Calculated properties

[DFT (r2SCAN)] InPd₃Mg₂ [P3̄m1]: states at the Fermi level per eV per atom of its element (Pd 4d) = 0.22, states at the Fermi level per eV per atom of its element (In 5s) = 0.082, states at the Fermi level per eV per atom of its element (In 5p) = 0.62
[r2SCAN+rVV10] Sn₄Ca₃Te₈ [C2/m]: states at the Fermi level per eV per atom of its element (Ca 3d) = 0.088, states at the Fermi level per eV per atom of its element (Sn 5s) = 0.22, states at the Fermi level per eV per atom of its element (Sn 5p) = 0.062, states at the Fermi level per eV per atom of its element (Te 5s) = 0.005, states at the Fermi level per eV per atom of its element (Te 5p) = 0.24
[DFT (r2SCAN)] NiMgSc₃ [P2₁/m]: states at the Fermi level per eV per atom of its element (Sc 3d) = 0.79, states at the Fermi level per eV per atom of its element (Ni 3d) = 0.25
[DFT (r2SCAN)] AlTaMn₂ [Fm3̄m]: states at the Fermi level per eV per atom of its element (Mn 3d) = 0.64, states at the Fermi level per eV per atom of its element (Ta 5d) = 0.41, states at the Fermi level per eV per atom of its element (Al 3p) = 0.23
[DFT (r2SCAN)] GaInAg₄ [C2/m]: states at the Fermi level per eV per atom of its element (Ag 4d) = 0.052, states at the Fermi level per eV per atom of its element (In 5s) = 0.082, states at the Fermi level per eV per atom of its element (In 5p) = 0.47, states at the Fermi level per eV per atom of its element (Ga 4s) = 0.073, states at the Fermi level per eV per atom of its element (Ga 4p) = 0.53
[DFT (r2SCAN)] Sc8RuCu2 [C2/m]: states at the Fermi level per eV per atom of its element (Sc 3d) = 0.44, states at the Fermi level per eV per atom of its element (Ru 4d) = 0.072, states at the Fermi level per eV per atom of its element (Cu 3d) = 0.051
[DFT (r2SCAN)] Pt3Al [P4/mbm]: states at the Fermi level per eV per atom of its element (Pt 5d) = 0.59, states at the Fermi level per eV per atom of its element (Al 3p) = 0.083
[DFT (r2SCAN)] Cu₁₂Ge₃Si [P4/mmm]: states at the Fermi level per eV per atom of its element (Cu 3d) = 0.12, states at the Fermi level per eV per atom of its element (Ge 4s) = 0.11, states at the Fermi level per eV per atom of its element (Ge 4p) = 0.51, states at the Fermi level per eV per atom of its element (Si 3p) = 0.51